| Crystal | Symmetry | Case | Method | Remark | ¹⁷⁷Hf principal hyperfine coupling constant (smallest in magnitude) [MHz] | ¹⁷⁷Hf principal hyperfine coupling constant (middle by magnitude) [MHz] | Largest-magnitude principal value of the ¹⁷⁷Hf hyperfine tensor [MHz] |
|---|---|---|---|---|---|---|---|
| monoclinic HfO2 | P21/c | Si on Hf's site next to interstitial N, charge +2, spin 1/2, about C1 symmetry, nucleus: Hf with 7 O at 1.99 to 2.26 Å, 3.2 Å from the atom with the most spin | HSE06 | the isotropic part lacks core polarization | 4.81 | 5.03 | 7.58 |
| HfZrO$_{4}$ | Pc, monoclinic | O vacancy next to a Si substitutional on Hf (VO–SiHf), polar orthorhombic phase, Hf and Zr in alternate (001) planes, charge +1, spin 1/2, on the O site with 2 Hf and 2 Zr at a mean 2.19 Å, about C1 symmetry, nucleus: Hf with 7 O at 2.07 to 2.26 Å, 3.77 Å from the atom with the most spin | HSE06 | hardly checked against measurements for such a metal; this charge is never the stable one; the isotropic part lacks core polarization | 11.4 | 11.5 | 13.0 |